{"compound": "(110)-oriented AuAlGa surface", "space_group": "F-43m", "system": "8.5 Å thick", "method": "WC", "D(E) averaged from about 0.2 eV below to about 0.2 eV above EF [states/eV per atom]": 0.428}
{"compound": "ZrTe2", "space_group": "P-3m1", "system": "sheet, 1 layer", "method": "LDA", "D(E) averaged from about 0.2 eV below to about 0.2 eV above EF [states/eV per atom]": 0.354}
{"compound": "TaAs (tantalum arsenide)", "system": "(100) film, roughly 9 Å in thickness, outermost As sites occupied by Ge", "method": "PBEsol", "D(E) averaged from about 0.2 eV below to about 0.2 eV above EF [states/eV per atom]": 0.638}
{"compound": "CoFe", "space_group": "P21/m", "system": "(010) surface, 4.0 Å film", "method": "PBE", "D(E) averaged from about 0.2 eV below to about 0.2 eV above EF [states/eV per atom]": 0.948, "degree of spin polarisation around EF [%]": -67.07, "largest local magnetic moment (spin contribution) [Bohr magnetons]": 2.765}
{"compound": "(100)-oriented Mn2Fe2Co surface", "space_group": "C2/m", "system": "17.2 Å thick", "method": "PBEsol", "D(E) averaged from about 0.2 eV below to about 0.2 eV above EF [states/eV per atom]": 1.286, "degree of spin polarisation around EF [%]": 19.93, "largest local magnetic moment (spin contribution) [Bohr magnetons]": 2.756}
{"compound": "Hf2TiC3", "space_group": "I4/mmm", "method": "rev-vdW-DF2", "D(E) averaged from about 0.2 eV below to about 0.2 eV above EF [states/eV per atom]": 0.140}
{"compound": "Ag3As (silver arsenide)", "space_group": "P6_3/mmc", "system": "(0001) face, 7.2 Å thick", "method": "RPBE", "D(E) averaged from about 0.2 eV below to about 0.2 eV above EF [states/eV per atom]": 0.386}
{"compound": "MoPAs", "space_group": "Cmc21", "system": "(010) surface, 17.3 Å film", "method": "PBE", "D(E) averaged from about 0.2 eV below to about 0.2 eV above EF [states/eV per atom]": 0.304}
{"compound": "(010)-oriented Rh2Sn surface", "space_group": "Pnma", "system": "6.3 Å thick", "method": "PBEsol", "D(E) averaged from about 0.2 eV below to about 0.2 eV above EF [states/eV per atom]": 1.047}
{"compound": "(100)-oriented PtPdSi2 surface", "space_group": "Pmn2_1", "system": "5.3 Å thick", "method": "PBEsol", "D(E) averaged from about 0.2 eV below to about 0.2 eV above EF [states/eV per atom]": 0.389}
{"compound": "NiSi (nickel monosilicide)", "system": "(001) film, roughly 8 Å in thickness, outermost Si sites occupied by Ge", "method": "LDA", "D(E) averaged from about 0.2 eV below to about 0.2 eV above EF [states/eV per atom]": 0.405}
{"compound": "TiCuAl2", "space_group": "Pmn21", "system": "(100) surface, 8.2 Å film", "method": "PBEsol", "D(E) averaged from about 0.2 eV below to about 0.2 eV above EF [states/eV per atom]": 0.729}
{"compound": "PtSTe", "space_group": "P3m1", "system": "sheet, 4 monolayers", "method": "PBE", "D(E) averaged from about 0.2 eV below to about 0.2 eV above EF [states/eV per atom]": 0.271}
{"compound": "(100)-oriented Ni2Cu surface", "space_group": "I4/mmm", "system": "3.7 Å thick", "method": "PBEsol", "remark": "doubtful", "D(E) averaged from about 0.2 eV below to about 0.2 eV above EF [states/eV per atom]": 1.258}
{"compound": "TiSSe", "space_group": "P3m1", "system": "sheet, 3 layers", "method": "MS2", "D(E) averaged from about 0.2 eV below to about 0.2 eV above EF [states/eV per atom]": 0.179}
{"compound": "(0001)-oriented Rh3Si2 surface", "space_group": "P-3m1", "system": "5.0 Å thick", "method": "PBEsol", "D(E) averaged from about 0.2 eV below to about 0.2 eV above EF [states/eV per atom]": 0.573}
{"compound": "K (potassium)", "space_group": "Im-3m", "system": "(111) face, 7.6 Å thick", "method": "PBE", "remark": "doubtful: the k-mesh, or the interpolation on it, may be too coarse", "D(E) averaged from about 0.2 eV below to about 0.2 eV above EF [states/eV per atom]": 0.890}
{"compound": "BaSi", "space_group": "Cmcm", "system": "(100) surface, 7.4 Å film", "method": "r2SCAN+D3(BJ)", "D(E) averaged from about 0.2 eV below to about 0.2 eV above EF [states/eV per atom]": 0.749}
{"compound": "(100)-oriented W2MoGe2Si4 surface", "space_group": "Fmm2", "system": "4.6 Å thick", "method": "r2SCAN", "D(E) averaged from about 0.2 eV below to about 0.2 eV above EF [states/eV per atom]": 0.559}
{"compound": "CrB-type YGe", "method": "SCAN", "D(E) averaged from about 0.2 eV below to about 0.2 eV above EF [states/eV per atom]": 0.473, "mean magnitude of the group velocity on the Fermi surface [10⁵ m/s]": 4.871}
{"compound": "(11-20)-oriented Si2CGe surface", "space_group": "R3m", "system": "5.3 Å thick", "method": "PW91", "D(E) averaged from about 0.2 eV below to about 0.2 eV above EF [states/eV per atom]": 0.469}
{"compound": "NbMo2S6", "space_group": "Cm", "method": "LDA", "D(E) averaged from about 0.2 eV below to about 0.2 eV above EF [states/eV per atom]": 0.362}
{"compound": "Rh", "system": "(311) film, about 11 Å thick", "method": "PBEsol", "D(E) averaged from about 0.2 eV below to about 0.2 eV above EF [states/eV per atom]": 1.497}
{"compound": "AgCu2Sn", "space_group": "Pmn2_1", "method": "PBE", "D(E) averaged from about 0.2 eV below to about 0.2 eV above EF [states/eV per atom]": 0.284}